First-principles data

1. LiH3As2O7 in C2/m, No. 12: DFT-r2SCAN electrons per atom (filled shells, H 1s) 0.3, band centre from the valence band top (filled shells, H 1s) -6.13 eV, electrons per atom (filled shells, As 4s) 0.6, band centre from the valence band top (filled shells, As 4s) -9.23 eV, electrons per atom (filled shells, As 4p) 1.2, band centre from the valence band top (filled shells, As 4p) -5.05 eV
2. thallium(I) periodate (TlIO4) in I41/a, No. 88: DFT-r2SCAN electrons per atom (filled shells, O 2p) 4.8, band centre from the valence band top (filled shells, O 2p) -2.52 eV
3. Au3RhNb10Ta2 in Pmmm, No. 47: DFT-r2SCAN electrons per atom (filled shells, Ta 5d) 4.0, band centre from the Fermi level (filled shells, Ta 5d) -2.24 eV, electrons per atom (filled shells, Nb 4d) 4.3, band centre from the Fermi level (filled shells, Nb 4d) -2.13 eV, electrons per atom (filled shells, Rh 4d) 8.1, band centre from the Fermi level (filled shells, Rh 4d) -3.31 eV
4. Sc2Ag2Sr3O5S2 in I4/mmm, No. 139: DFT-r2SCAN electrons per atom (filled shells, Ag 4d) 9.8, band centre from the valence band top (filled shells, Ag 4d) -3.50 eV, electrons per atom (filled shells, Sc 3d) 1.3, band centre from the valence band top (filled shells, Sc 3d) -2.94 eV, electrons per atom (filled shells, O 2p) 5.1, band centre from the valence band top (filled shells, O 2p) -2.38 eV
5. Sn2Ag in I4/mmm, No. 139: DFT-r2SCAN electrons per atom (filled shells, Ag 4d) 9.8, band centre from the Fermi level (filled shells, Ag 4d) -5.17 eV, electrons per atom (filled shells, Sn 5s) 1.7, band centre from the Fermi level (filled shells, Sn 5s) -6.63 eV, electrons per atom (filled shells, Sn 5p) 2.5, band centre from the Fermi level (filled shells, Sn 5p) -3.25 eV
6. AgYSrTe3 in Cmcm, No. 63: r2SCAN+rVV10 electrons per atom (filled shells, Ag 4d) 9.9, band centre from the valence band top (filled shells, Ag 4d) -4.47 eV, electrons per atom (filled shells, Y 4d) 1.9, electrons per atom (filled shells, Te 5s) 1.8, band centre from the valence band top (filled shells, Te 5s) -10.91 eV, electrons per atom (filled shells, Te 5p) 4.9
7. URbSe2F in P21/m, No. 11: r2SCAN+rVV10 electrons per atom (filled shells, Se 4p) 4.6, band centre from the valence band top (filled shells, Se 4p) -2.37 eV, electrons per atom (filled shells, F 2p) 5.4, band centre from the valence band top (filled shells, F 2p) -6.18 eV
8. TcCr2AsO6 in P1, No. 1: r2SCAN+U electrons per atom (filled shells, As 4p) 1.6, band centre from the valence band top (filled shells, As 4p) -6.24 eV, electrons per atom (filled shells, O 2p) 5.0, band centre from the valence band top (filled shells, O 2p) -5.24 eV
9. BaZnGe in P63/mmc: DFT-r2SCAN electrons per atom (filled shells, Ba 5p) 6.0, band centre from the Fermi level (filled shells, Ba 5p) -13.76 eV, electrons per atom (filled shells, Zn 3d) 10, band centre from the Fermi level (filled shells, Zn 3d) -7.36 eV, electrons per atom (filled shells, Ge 4s) 1.7, band centre from the Fermi level (filled shells, Ge 4s) -8.07 eV
10. AlInAu2Li4 in P-4m2, No. 115: DFT-r2SCAN electrons per atom (filled shells, Al 3p) 2.8, band centre from the Fermi level (filled shells, Al 3p) -2.64 eV
11. iridium(IV) sulfide (IrS2) in Pnma, No. 62: DFT-r2SCAN electrons per atom (filled shells, Ir 5d) 7.5, band centre from the valence band top (filled shells, Ir 5d) -3.65 eV, electrons per atom (filled shells, S 3p) 4.3, band centre from the valence band top (filled shells, S 3p) -4.72 eV
12. Co21Mo2B6 in Fm-3m, No. 225: DFT-r2SCAN electrons per atom (filled shells, Mo 4d) 5.3, band centre from the Fermi level (filled shells, Mo 4d) -3.39 eV, electrons per atom (filled shells, Co 3d) 7.8, band centre from the Fermi level (filled shells, Co 3d) -2.65 eV, electrons per atom (filled shells, B 2p) 2.9, band centre from the Fermi level (filled shells, B 2p) -4.78 eV
13. Sc2Y5 in C2/c, No. 15: DFT-r2SCAN electrons per atom (filled shells, Y 4d) 2.1, band centre from the Fermi level (filled shells, Y 4d) -1.01 eV, electrons per atom (filled shells, Sc 3d) 1.7, band centre from the Fermi level (filled shells, Sc 3d) -0.84 eV
14. Rh2YLaB2N2 in P4mm, No. 99: DFT-r2SCAN electrons per atom (filled shells, La 5d) 1.6, band centre from the Fermi level (filled shells, La 5d) -3.75 eV, electrons per atom (filled shells, La 4f) 0.2, band centre from the Fermi level (filled shells, La 4f) -2.91 eV, electrons per atom (filled shells, Y 4d) 1.5, band centre from the Fermi level (filled shells, Y 4d) -3.50 eV
15. Hf3NiGe3 in C2/m: DFT-r2SCAN electrons per atom (filled shells, Ge 4p) 3.0, band centre from the Fermi level (filled shells, Ge 4p) -3.95 eV
16. Sn4Cu4Pr3 in Immm, No. 71: DFT-r2SCAN electrons per atom (filled shells, Sn 5p) 3.1, band centre from the Fermi level (filled shells, Sn 5p) -2.35 eV
17. cobalt metastannate (CoSnO3) in R3c, No. 161: r2SCAN+U electrons per atom (filled shells, O 2p) 5.1, band centre from the valence band top (filled shells, O 2p) -3.30 eV
18. BaLa2Ti3O10 in P21/m: DFT-r2SCAN electrons per atom (filled shells, Ti 3d) 2.0, band centre from the valence band top (filled shells, Ti 3d) -2.82 eV, electrons per atom (filled shells, O 2p) 4.9, band centre from the valence band top (filled shells, O 2p) -1.91 eV
19. Ba2BrCl3 in P-4m2: r2SCAN+rVV10 electrons per atom (filled shells, Ba 5p) 6.0, band centre from the valence band top (filled shells, Ba 5p) -10.65 eV, electrons per atom (filled shells, Br 4p) 5.8, band centre from the valence band top (filled shells, Br 4p) -0.84 eV, electrons per atom (filled shells, Cl 3p) 5.8, band centre from the valence band top (filled shells, Cl 3p) -1.25 eV
20. In6Ni6La in Immm, No. 71: DFT-r2SCAN electrons per atom (filled shells, In 5s) 1.1, band centre from the Fermi level (filled shells, In 5s) -5.82 eV, electrons per atom (filled shells, In 5p) 2.2, band centre from the Fermi level (filled shells, In 5p) -3.43 eV
21. K3Y2BiS6 in C2/m: r2SCAN+rVV10 electrons per atom (filled shells, S 3p) 4.9, band centre from the valence band top (filled shells, S 3p) -1.55 eV
22. AuRu6Nb5 in Immm, No. 71: DFT-r2SCAN electrons per atom (filled shells, Nb 4d) 4.0, band centre from the Fermi level (filled shells, Nb 4d) -3.39 eV, electrons per atom (filled shells, Ru 4d) 7.3, band centre from the Fermi level (filled shells, Ru 4d) -3.10 eV, electrons per atom (filled shells, Au 5d) 9.5, band centre from the Fermi level (filled shells, Au 5d) -5.40 eV
23. V2AuGa in P4/nmm: DFT-r2SCAN electrons per atom (filled shells, V 3d) 3.9, band centre from the Fermi level (filled shells, V 3d) -1.40 eV, electrons per atom (filled shells, Au 5d) 9.6, band centre from the Fermi level (filled shells, Au 5d) -5.10 eV, electrons per atom (filled shells, Ga 4s) 1.2, band centre from the Fermi level (filled shells, Ga 4s) -7.04 eV
24. Yb2GaPO6 in I4/m: DFT-r2SCAN electrons per atom (filled shells, Yb 5d) 0.8, band centre from the Fermi level (filled shells, Yb 5d) -7.02 eV, electrons per atom (filled shells, Yb 4f) 13.8, band centre from the Fermi level (filled shells, Yb 4f) -0.28 eV, electrons per atom (filled shells, Ga 4s) 0.5, band centre from the Fermi level (filled shells, Ga 4s) -9.28 eV